Simulation summary

| formula | symmetry | system | method | remark | E_f [eV atom⁻¹] | expt. |
|---|---|---|---|---|---|---|
| trigonal Hg₆SSe₅ | P3m1 | - | AM05 | - | -0.33 | - |
| cubic TiO | Pm3̄m | - | SevenNet-l3i5 (machine-learned potential) | - | -2.45 | TiO (phase not stated): formation enthalpy = -520 kJ/mol |
| tetragonal MnFePtNi | P4mm | - | DFT (PBEsol) | - | -0.09 | - |
| rhombohedral GaAl₃O₆ | R3 | - | DFT (PBE) | - | -2.68 | - |
| delta-AuSn | P6₃/mmc | - | DFT-LDA | doubtful: it includes the strain energy of another functional's geometry | -0.08 | formation enthalpy = -30.5 kJ/mol (hexagonal, 298 K) |
| monoclinic MgCd₇Se₃Te₅ | Cm | - | PET-OMAD-S (machine-learned potential) | - | -0.51 | - |
| trigonal Mo₂S₃Se | P3̄m1 | - | PBE+D3(BJ) | - | -0.93 | - |
| rhombohedral Bi₂RuFeO₆ | R3 | - | DFT (PBE) | doubtful: it includes the strain energy of another functional's geometry | -1.03 | - |
| trigonal Ca₂SbI | P3m1 | - | PET-OMat-S (machine-learned potential) | - | -1.27 | - |
| rhombohedral TiSi₃O₈ | R3m | - | MACE-MPA-0 (machine-learned potential) | - | -2.98 | - |
| rhombohedral Ti₂CuAl₂ | R3m | - | PET-OMat-S (machine-learned potential) | - | -0.07 | - |
| monoclinic Sn₂GeSi₅ | Cm | - | PET-OMat-S (machine-learned potential) | - | 0.13 | - |
| NaZnAs | P4/nmm | - | PET-OMAD-S (machine-learned potential) | - | -0.40 | - |
| In8As5Sb3 | Pmm2 | Pmm2 order with 38% unlike pairs | PET-OMat-S (machine-learned potential) | - | -0.17 | - |
| monoclinic VPtSe₂Te₂ | P2/m | - | r2SCAN+rVV10 | doubtful: it includes the strain energy of another functional's geometry | -0.49 | - |
| Bi5Sb3Se12 | Pm | - | DFT (PBE) | doubtful: it includes the strain energy of another functional's geometry | -0.31 | - |